Computed values

At the DFT-r2SCAN level, an O atom (bonded to 3 In and 1 Ga; 3.62 Å from the defect) at an O vacancy (charge +2; the missing O was bonded to 1 In, 1 Ga and 2 Zn; nearest metals In at 2.2 Å, Ga at 2.4 Å, Zn at 2.4 Å, Zn at 2.5 Å and In at 3.6 Å) in amorphous InGaZnO₄ generated with a cooling rate of 270 K/ps (remark: such values missed their lab check; a learned potential made the glass) shows a ¹⁷O quadrupolar coupling constant C_Q of 2.57 MHz and a ηQ of 0.15.